Computed values

| Crystal | Symmetry | Method | Remark | Result |
|---|---|---|---|---|
| CsSnAs3O6 | R3 | r²SCAN, averaged at 300 K | - | direction-averaged hole mass 1.48 mₑ |
| strontium nickel nitride Sr2NiN2 | I4/mmm | r2SCAN meta-GGA | the magnetic order is undecided | maximum local magnetic moment 1.06 μB; net magnetization 0.00 T |
| Ag3Ir(CN)6 | C2/m | r²SCAN, of the electrons alone, at long wavelengths | - | optical index n 1.809; birefringence 0.067 |
| TaP | P-6m2 | DFT (PBEsol) | - | ρph(300 K) along the highest-conductivity axis, with SOC 16.97 μΩ·cm; anisotropy of the resistivity tensor (largest/smallest eigenvalue) with spin-orbit effects 2.24; ρph(77 K) from Ziman's formula (SOC included) 2.89 μΩ·cm; relative temperature coefficient of the electron-phonon resistivity, d(ln ρ)/dT, at 300 K with spin-orbit coupling (SOC) 0.413 % per K; Drude electron collision time at 300 K with spin-orbit effects included 63.5 fs; ħω_p (PBEsol+SOC) 1.69 eV |